Calculated properties

[DFT (r2SCAN)] tetragonal Sc2TaAg (space group P4/mmm, no. 123): plasma energy = 4.18 eV, √⟨v_F²⟩ = 3.67 ×10⁵ m/s, electrical resistivity times electron MFP = 11.1 ×10⁻¹⁶ Ω m², minimum plasma frequency = 3.68 eV, maximum Drude plasma frequency = 4.41 eV, product of bulk resistivity and mean free path (ρ_0λ) along the optimal axis = 10.1 ×10⁻¹⁶ Ω m²
[r²SCAN+rVV10] tetragonal CaLa4Se5 (space group I4/m, no. 87): absorptive part ε_2 of the interband dielectric function averaged from 800 to 2500 nm = 6.4